First-principles data

We ran Meep, on r2SCAN with the gap of HSE06 on Al2GeS in I-42d and found that its wire-grid polarisation extinction ratio for 193 nm light is 20.2 dB and its 193 nm transmittance as a wire-grid polarizer is 31 %.